A 2D form of SnGeTe3 (space group P-31m) (3-layer stack) was studied in rVV10, where its calculated electronic band gap equals 0.00 eV.